Task: estimate the HSE06 result for K2SbB3O8 (P21/c).
Answer: computed band gap Eg 5.8 eV

Task: estimate the r2SCAN result for Ba3Al (Pnma).
Answer: computed band gap Eg 0.0 eV

Q: What does r2SCAN give for Ir2ZrSn (P63/mmc)?
A: The computed band gap Eg is 0.0 eV.

Task: estimate the r2SCAN result for RuIr5B4 (C2/m).
Answer: computed band gap Eg 0.0 eV

Task: estimate the HSE06 result for CaY2Te2Se2 (P2/m).
Answer: computed band gap Eg 1.7 eV

Q: What does HSE06 give for KGdPo2 (R-3m)?
A: The computed band gap Eg is 1.6 eV.

Task: estimate the HSE06 result for K3Sc3ZrSe8 (R-3m).
Answer: computed band gap Eg 1.9 eV

Task: estimate the HSE06 result for Sr6MnO8 (Fm-3m).
Answer: computed band gap Eg 3.4 eV

Task: estimate the HSE06 result for AgScTe2 (P2/m).
Answer: computed band gap Eg 1.0 eV

Task: estimate the HSE06 result for Eu2YTaO7 (Cmcm).
Answer: computed band gap Eg 3.2 eV

Task: estimate the HSE06 result for LaGaBi2 (P21/m).
Answer: computed band gap Eg 0.0 eV

Q: What does r2SCAN give for NdNi9Si2 (I41/amd) (remark: 4f levels left out)?
A: The computed band gap Eg is 0.0 eV.